Simulation summary

| Compound | Case | Theory | WBI between Cu and the donor N atom in the ligand ring | Lowest Wiberg index between copper and an aqua ligand | Largest Cu–water Wiberg bond order |
|---|---|---|---|---|---|
| [Cu(C₇H₆N₂)(H₂O)₅]2+ in water | octahedral, doublet, ligand bound by 1 ring N, protonated at ring N; ligand, in any protonation state: benzimidazole | ωB97M-V/SMD//B3LYP-D4 with no outer waters | 0.29 | 0.07 | 0.17 |